First-principles data

| Compound | Space group | Method | Calculated Eg(surface, semilocal) [eV] |
|---|---|---|---|
| tetragonal ZnBa2N2 | I4/mmm | a search for surface states (r2SCAN) | 0.55 |